rev-vdW-DF2 predicts that Hf4NbSe5Te5 (P3m1) has a formation energy per atom of -0.97 eV/atom.

rSCAN predicts that AsGa5InSb5 (P3m1) (remark: doubtful: it includes the strain energy of another functional's geometry) has a formation energy per atom of -0.28 eV/atom.

DFT-PBEsol predicts that GeS2SiY4 (Cmmm) has a formation energy per atom of -1.55 eV/atom.

DFT-PBEsol predicts that Ru3SnZn2 (P-3m1) has a formation energy per atom of 0.05 eV/atom.

DFT-PBEsol predicts that FeCoPtPd (Pmmm) has a formation energy per atom of -0.09 eV/atom.

DFT-HSE06 gives Hf5FeAg4 (P4/mmm) (remark: doubtful: the cell isn't fully relaxed) a formation energy per atom of 0.09 eV/atom.

DFT-PBEsol gives HfLuNO2 (Imma) (remark: doubtful: two programs disagree under PBEsol) a formation energy per atom of -2.80 eV/atom.

DFT-PBEsol predicts that Ge2IrPdSi2 (R-3m) has a formation energy per atom of -0.30 eV/atom.